Simulation summary

[MS-B86bl] InTeS in P21/c, (001) surface, 13.2 Å film (remark: doubtful: it includes the strain energy of another functional's geometry): γ_surf = 0.1 J m-2
[HSE06 hybrid DFT] BeZnS2 in Pmc21, (010) surface, 12.5 Å film: γ_surf = 0.5 J m-2
[r2SCAN meta-GGA] TaRh2Zn in I4/mmm, (100) surface, 8.1 Å film: γ_surf = 2.5 J m-2
[GGA-PBEsol] Co2Se3 in R-3c, (0001) slab, 7.7 Å film: γ_surf = 0.3 J m-2
[r2SCAN meta-GGA] Sc5ZrSb6 in C2/m, (010) surface, 6.1 Å film: γ_surf = 1.2 J m-2
[DFT-LDA] RuTiV2 in F-43m, (110) slab, 6.4 Å film (remark: doubtful: it includes the strain energy of another functional's geometry): γ_surf = 3.0 J m-2
[HSE06 hybrid DFT] C4FeSc3 in Immm, (010) slab, 6.5 Å film (remark: doubtful: it includes the strain energy of another functional's geometry): γ_surf = 2.3 J m-2
[PET-MAD-S 1.6 (machine-learned potential)] Al2B2Ru3 in Cmmm, (100) slab, 7.6 Å film: γ_surf = 2.7 J m-2